corundum-type titanium(III) oxide (R$\bar{3}$c) by GGA-PBEsol → energy of formation -3.00 eV per atom [experimental value: formation enthalpy -1521.6 kJ/mol (298 K)]
monoclinic CaAlTaO$_5$ (calcium aluminum tantalum oxide) (C2/c) by HSE → energy of formation -3.16 eV per atom
rhombohedral Ba$_3$SrTe$_2$Se$_2$ (R$\bar{3}$m) by r2SCAN+rVV10 → energy of formation -2.23 eV per atom
orthorhombic Y-Th-Co compound YThCo$_{10}$ (Cmmm) by r²SCAN → energy of formation -0.06 eV per atom
monoclinic Mg$_6$ScHf$_5$N$_{12}$ (magnesium scandium hafnium nitride) (P2/m) by r²SCAN → energy of formation -1.62 eV per atom
monoclinic Co$_2$Ge$_3$Te (P2$_1$/c) by r²SCAN → energy of formation -0.01 eV per atom
rhombohedral Pb$_3$As$_2$S$_8$ (R$\bar{3}$c) by r²SCAN → energy of formation -0.37 eV per atom
monoclinic Ni(IO$_3$)$_2$ (nickel iodate) (P2$_1$) by r2SCAN+U → energy of formation -0.63 eV per atom [experimental value: Ni(IO3)2 (phase not stated): formation enthalpy -116.9 kcal/mol (298 K)]
monoclinic NaScTi$_2$Se$_2$S$_4$ (C2/m) by r2SCAN+rVV10 → energy of formation -1.62 eV per atom
PbBi15Mg8Te32 (Cm) by r2SCAN+rVV10 → energy of formation -0.47 eV per atom
monoclinic AlTiTe$_3$Cl (P2/m) by r2SCAN+D4 → energy of formation -0.95 eV per atom
monoclinic Zr$_7$TiNi$_7$As$_8$H (Pm) by r²SCAN → energy of formation -0.92 eV per atom
In2Al2Si11C11O6 (P3m1) by r2SCAN+rVV10 → energy of formation -0.94 eV per atom
rhombohedral Ba-Sr-Ir compound BaSrIr (R$\bar{3}$m) by vdW-DF-cx → energy of formation -0.10 eV per atom
rhombohedral AcFeO$_3$ (actinium iron oxide) (R$\bar{3}$c) by HSE → energy of formation -2.72 eV per atom
monoclinic Hf$_2$Zr$_2$TiC$_3$N$_2$ (C2/m) by r²SCAN → energy of formation -1.41 eV per atom
cubic Ca$_2$Ru$_2$O$_7$ (calcium ruthenium oxide) (Fd$\bar{3}$m) by r²SCAN → energy of formation -1.97 eV per atom
tetragonal Bi$_2$Nb$_5$O$_4$ (bismuth niobium oxide) (I4/mmm) by r2SCAN+rVV10 → energy of formation -1.54 eV per atom
hexagonal LiMn$_6$Ge$_6$ (lithium manganese germanide) (P6/mmm) by r²SCAN → energy of formation -0.16 eV per atom
Mn6Sc2O9 (P-31m) by HSE → energy of formation -2.39 eV per atom
beta-cadmium orthotellurate by HSE → energy of formation -1.15 eV per atom
tetragonal Er$_2$NiRuSn$_2$SiTe (P4/nmm) by r²SCAN → energy of formation -0.86 eV per atom
Eu3GaO (I4/mcm) by r²SCAN → energy of formation -1.47 eV per atom
monoclinic CaLaAlSiN$_4$ (P2$_1$) by HSE → energy of formation -1.37 eV per atom
tetragonal Ti-Ta-Au compound Ti$_7$TaAu$_8$ (P4mm) by r²SCAN → energy of formation -0.43 eV per atom
orthorhombic Cu$_2$Mg$_2$(SO$_4$)$_3$ (Pbcn) by r²SCAN → energy of formation -1.68 eV per atom
MoSi62N (R3m) by r²SCAN → energy of formation 0.04 eV per atom
rhombohedral Si$_2$C$_3$H$_6$ (R$\bar{3}$c) by r²SCAN → energy of formation -0.12 eV per atom
rhombohedral Li$_2$Mg$_2$Hf$_3$N$_6$ (lithium magnesium hafnium nitride) (R$\bar{3}$m) by r²SCAN → energy of formation -1.56 eV per atom
tetragonal Hf-Au compound HfAu (P4/nmm) by GGA-PBEsol → energy of formation -0.57 eV per atom
tetragonal Pd$_9$Zn$_9$Si$_2$ (palladium zinc silicide) (I4mm) by r²SCAN → energy of formation -0.50 eV per atom
Rh2Sn2I (I4/mmm) by r²SCAN → energy of formation 0.01 eV per atom